Simulation summary

According to HSE06 hybrid DFT, an Al atom (bonded to 5 O at 1.75 to 2.06 Å; 2.1 Å from the defect's centre; 5.1 Å into the amorphous Al2O3 from the interface) at an O vacancy (charge +2; 4.3 Å into the amorphous Al2O3 from the interface) in a stack of a-Al2O3-coated a-InGaZnO4 (remark: one small model of the interface; includes a wider rearrangement of the stack) has an Al IAO charge (ground state) of 1.32 e.